Calculated properties

crystal & case & theory & remark & minimum Ni-Ni bond length between adsorbate and surface [Å] & minimum adsorbate–surface C–Ni distance [Å] & maximum Ni-C bond length within the adsorbate [Å] & maximum C-O bond length within the adsorbate [Å] \\
\hline
Ni(CO)4 adsorbed on Ni-terminated δ-Ni2Si(100) (axes b < a < c) precovered with 3.8 Cl per nm² & 1.05 nm² cell & rev-vdW-DF2 & the layer rearranges into a higher form than its reference, and a lower one may exist; it may split as it lands & 2.50 & 1.82 & 2.09 & 1.17 \\